r2SCAN+rVV10 predicts that the (10-1) surface of ZnTiN2 (space group P21) has a surface energy of 1.9 J/m².
r2SCAN+rVV10 predicts that orthorhombic Ru2Zr3FeTe3 (space group Imm2) has a volume of 20 Å³ per atom.
learned potential, on a structure that it relaxed and DFT didn't predicts that the (001) face of tetragonal RuMg (space group P4/nmm) has an adsorption energy of H by a learned potential, on a structure that it relaxed and DFT didn't of -0.09 eV, an adsorption energy of CO by a learned potential, on a structure that it relaxed and DFT didn't of -0.23 eV and an adsorption energy of H less that of CO by a learned potential, on a structure that it relaxed and DFT didn't of 0.14 eV.
PBEsol predicts that rhombohedral NbTi3C2N2 (space group R-3m) has a volume of 10 Å³ per atom.
r2SCAN predicts that NaAlS2 (space group I-42d) has a net magnetic moment of 0.0 μB per atom.
HSE06+D3 gives Cd6(OH)S5Cl (space group P21/m) a formation energy of -0.8 eV per atom.
r2SCANh gives Li2FeAlO4 (space group C2221) a formation energy of -2.5 eV per atom.
r2SCANh predicts that monoclinic Sn2Zn2AsP3 (space group C2) has a formation energy of -0.3 eV per atom.
r2SCAN predicts that the (101) face of orthorhombic Nb2N3 (space group Pnma) has a work function of 5.1 eV.
r2SCAN predicts that Zn8Ga4TaSb3N16 (space group P-4) has a volume of 12 Å³ per atom.
HSE06+D3 gives monoclinic WO6Se (space group P21/c) a computed least direct gap of 4.05 eV, a computed band gap with spin-orbit coupling of 4.03 eV, a density of 5.32 g/cm³ and an energy above competing phases of 86 meV/atom.
r2SCAN gives Sc6WN8 (space group Fmm2) a volume of 12 Å³ per atom.
r2SCAN gives orthorhombic GaCo2Fe4Sb2 (space group Cmcm) a computed band gap of 0.0 eV.
r2SCAN gives PrIr2B2 (space group Fddd) a volume of 15 Å³ per atom.
r2SCAN predicts that rhombohedral PtBa2Se (space group R-3m) has a net magnetic moment of 0.0 μB per atom.
r2SCAN+rVV10 predicts that the (010) face of orthorhombic Sn3PtO8 (space group Pmn21) has a surface energy of 1.7 J/m².
r2SCAN gives orthorhombic CuLiO2 (space group Pnma) a shear modulus of 44 GPa and a Young's modulus of 111 GPa.
GW (G0W0@r2SCAN) predicts that layered alpha-lithium aluminium oxide has a computed band gap of 10.1 eV.
HSE06 predicts that hexagonal Gd2RbCsO4 (space group P-6m2) has a computed band gap of 4.4 eV.
HSE06 predicts that monoclinic NbCuF8 (space group P21) has a computed band gap of 3.9 eV.
G0W0 with spin-orbit coupling gives Sn2TeI2 (space group Pnma) a computed band gap of 1.8 eV.
r2SCAN+rVV10, against HSE06's band edges gives a hydrogen interstitial defect in orthorhombic BeZn3Te4 (space group Pmn21) a defect's donor level, below the conduction-band bottom of 1.86 eV, a defect's acceptor level, above the valence-band top of 0.76 eV, a defect's deepest level, from the nearer band edge of 0.76 eV and a formation energy of interstitial H⁺ at the valence-band top of 1.40 eV.
r2SCAN predicts that the (121) face of orthorhombic Mo2W3Nb (space group Imma) has a surface energy of 3.5 J/m².
r2SCAN predicts that orthorhombic Nb2SrSe4 (space group P212121) has a volume of 24 Å³ per atom.